Computed values

compound  system  theory  remark  result
gas-phase reaction GaH2(OSiMe3) → GaH + SiMe3(OH)  -  r²SCAN-D4//PBE0-D3(BJ)  not checked against measurements  ΔH‡ (298 K), one step 221.8 kJ mol⁻¹
gas-phase reaction BMe2(tBu) → BHMe2 + Me2C=CH2  -  CCSD(T)//PBE0-D3(BJ)  the same calculation in ωB97M-V missed its lab check  ΔH‡ (298 K), one step 137.4 kJ mol⁻¹
gas-phase reaction Bi(OMe)3 + H2O → Bi(OH)(OMe)2 + MeOH  -  r²SCAN-D4//PBE0-D3(BJ)  not checked against measurements; the barrier from the reactants' complex may be much higher  H_TS − ΣH(separated reactants) at 298 K, one step 1.1 kJ mol⁻¹
gas-phase reaction GaMe2(OMe) → GaHMe2 + HCHO  -  CCSD(T)//PBE0-D3(BJ)  not checked against measurements; the saddle lies below the separated products  ΔH‡ (298 K), one step 151.5 kJ mol⁻¹
gas-phase reaction Ta(iPr)F4 → TaHF4 + propene  -  PBE0-D3(BJ)  not checked against measurements  ΔH‡ (298 K), one step 138.8 kJ mol⁻¹; ΔS‡ (298 K, 1 bar), one step -19 J/(mol K)
gas-phase reaction MoOF4 + CH3OH → MoO(CH3O)F3 + HF  -  ωB97M-V//ωB97X-D3(BJ)  this method missed its lab check on activation energies  enthalpic barrier at 298 K from infinitely separated reactants along the singlet reaction path 4.5 kJ mol⁻¹
the gas-phase reaction AlMeCl2 + H2O → AlCl2(OH) + CH4  -  CCSD(T)//PBE0-D3(BJ)  not checked against measurements; the reactants first form a complex; the barrier from the reactants' complex may be much higher  H_TS − ΣH(separated reactants) at 298 K, one step -6.2 kJ mol⁻¹
gas-phase reaction SeH(NHMe) → Se + MeNH2  -  CCSD(T)//PBE0-D3(BJ)  not checked against measurements; the products need a change of spin  ΔH‡ (298 K), one step 143.8 kJ mol⁻¹
gas-phase reaction Al(dmap)Cl2 → AlHCl2 + CH3N(CH3)CH2C(CH3)O  dmap: 1-dimethylamino-2-propoxide  ωB97M(2)//PBE0-D3(BJ)  the same calculation in ωB97M-V missed its lab check on main-group barriers; the saddle lies below the separated products  enthalpy of activation at 298 K for a single step 250.5 kJ mol⁻¹
gas-phase reaction Al(N(CH3)2)2I → AlH(N(CH3)2)I + CH3NCH2  -  optB88-vdW//PBE0-D3(BJ)  the same calculation in ωB97M-V missed its lab check on main-group barriers; the saddle lies below the separated products  enthalpy of activation at 298 K for a single step 150.9 kJ mol⁻¹
silyl-transfer reaction Zn(C2H5)2 + SiHCl3 → Zn(SiCl3)(C2H5) + C2H6 in the gas phase  -  ωB97M-V//ωB97X-D3(BJ)  not checked against measurements  enthalpic barrier at 298 K from infinitely separated reactants along the singlet reaction path 142.9 kJ mol⁻¹
gas-phase reaction TaH5 + HF → TaH4F + H2  -  ωB97M(2)//PBE0-D3(BJ)  not checked against measurements; the reactants first form a complex; the barrier from the reactants' complex may be much higher  H_TS − ΣH(separated reactants) at 298 K, one step -41.4 kJ mol⁻¹
gas-phase reaction MoOCl4 + SiCl(OSiH3)3 → Mo(OSi(OSiH3)3)Cl5  second reactant: a molecular model of a chloride; surface modeled: silica  r²SCAN-D4//ωB97X-D3(BJ)  not checked against measurements  enthalpic barrier at 298 K from infinitely separated reactants along the singlet reaction path 97.7 kJ mol⁻¹
the gas-phase reaction SiCl3(CH2CH2CH3) + HOSiH2OSiH2OH → SiCl2(CH2CH2CH3)(OSiH2OSiH2OH) + HCl  second reactant: a molecular model of a pair of neighbouring silanols; surface modeled: silica  ωB97M-V//ωB97X-D3(BJ)  not checked against measurements; a proton relay through the neighboring OH wasn't searched, and can be far lower; part of the path wasn't followed, so the barrier may be higher  enthalpic barrier at 298 K from infinitely separated reactants along the singlet reaction path 49.8 kJ mol⁻¹
the gas-phase abstraction ZrF4 + CH3 → ZrF3 + CH3F  -  r²SCAN-D4//ωB97X-D3(BJ)  the same calculation in ωB97M-V missed its lab check on activation energies; the saddle lies below the separated products  enthalpy of activation at 298 K (doublet pathway, from separated reactants) 180.1 kJ mol⁻¹
gas-phase reaction AlCp3 + H2O → AlCp2(OH) + CpH  -  PBE0-D3(BJ)  not checked against measurements; the reactants first form a complex; the barrier from the reactants' complex may be much higher  H_TS − ΣH(separated reactants) at 298 K, one step -34.6 kJ mol⁻¹; entropy of activation at 298 K and 1 bar (elementary step, from separated reactants) -173 J/(mol K)
the gas-phase reaction S(OEt)2 → S(OH)(OEt) + C2H4  -  ωB97M-V in PySCF  not checked against measurements  ΔH‡ (298 K), one step 245.8 kJ mol⁻¹
Zn(CH3)2 + SiH3N(CH3)2 → Zn(N(CH3)2)(CH3) + SiH3CH3 (ligand exchange, gas phase)  -  r²SCAN-D4//ωB97X-D3(BJ)  not checked against measurements  enthalpic barrier at 298 K from infinitely separated reactants along the singlet reaction path 70.8 kJ mol⁻¹
the gas-phase reaction AlH2(EtCp) → AlH + cyclo[C(CH2CH3)CHCH2CHCH]  -  rev-vdW-DF2//PBE0-D3(BJ)  the same calculation in ωB97M-V missed its lab check on main-group barriers; the saddle lies below the separated products; a bond opens before this saddle, over an unknown barrier  enthalpy of activation at 298 K for a single step 167.1 kJ mol⁻¹
gas-phase reaction Zn(nPr)2 → ZnH(nPr) + propene  -  ωB97M(2)//PBE0-D3(BJ)  not checked against measurements  ΔH‡ (298 K), one step 180.2 kJ mol⁻¹
gas-phase reaction SiF4 + N2H4 → SiF3NHNH2 + HF  -  r²SCAN-D4//ωB97X-D3(BJ)  the same calculation in ωB97M-V missed its lab check on activation energies  enthalpic barrier at 298 K from infinitely separated reactants along the singlet reaction path 88.4 kJ mol⁻¹
the gas-phase oxidative addition Ir(EtCp)(CO) + H2 → IrH2(EtCp)(CO)  -  r²SCAN-D4//ωB97X-D3(BJ)  the same calculation in ωB97M-V missed its lab check on activation energies; strong spin-orbit coupling is left out  activation enthalpy ΔH‡ at 298 K for the triplet pathway from isolated reactants 39.9 kJ mol⁻¹
gas-phase reaction Sn(tBu)(NMe2)3 + HF → SnF(NMe2)3 + isobutane  -  ωB97M(2)//PBE0-D3(BJ)  not checked against measurements; the barrier from the reactants' complex may be much higher  H_TS − ΣH(separated reactants) at 298 K, one step 104.0 kJ mol⁻¹
the gas-phase ligand exchange SiH(N(CH3)2)3 + AlH3 → SiH2(N(CH3)2)2 + AlH2(N(CH3)2)  -  PBE0-D3(BJ)//ωB97X-D3(BJ)  not checked against measurements; the saddle lies below the separated products  enthalpic barrier at 298 K from infinitely separated reactants along the singlet reaction path -69.2 kJ mol⁻¹